Simulation summary

Ta₃Al₂(100) slab (P4/mbm), 6.9-Å-thick slab by r2SCAN -> work function 4.3 eV
PtAu₈Ag₆ (R3̄), neutral silver antisite on the gold site (Ag_Au) (next to 6 Ag and 7 Au), supercell of 30 atoms by vdW-DF2 -> DOS near E_F (about ±0.4 eV) 0.269 states/eV per atom
YTi2Co2 (I4/mmm), (100) surface, 8.2 Å film by HSE06 -> DOS near E_F (about ±0.2 eV) 0.727 states/eV per atom
Ca₂AgAuAs₂ (P6̄m2) by PBEsol -> C33 72.70 GPa, C44 27.11 GPa, ν (Hill average) 0.283, longitudinal sound velocity v_l (polycrystalline) 4.014 km/s, shear sound speed (polycrystalline) 2.209 km/s, Θ_D (elastic) 262.8 K
Mg₃PtGa₃Ge₂(101̄0) slab (P6̄2m), 17.5-Å-thick slab by HSE06 -> DOS near E_F (about ±0.2 eV) 0.190 states/eV per atom
MgSc₃Pd₂, (110)-oriented film, t ≈ 12 Å, outermost Mg atoms replaced with Zn by PBEsol -> DOS near E_F (about ±0.2 eV) 0.881 states/eV per atom
Ni₆Zn₈Ga (R3̄) by r2SCAN -> lattice parameter along the a axis 6.922 angstrom, unit-cell edge length c 14.57 angstrom, crystal density 7.787 g/cm^3, mean nearest-neighbour (NN) spacing 2.401 angstrom, shortest interatomic distance 2.381 angstrom
YSc₃C₂S₂ (P3m1) by r2SCAN -> enthalpy of formation -1.6 eV atom⁻¹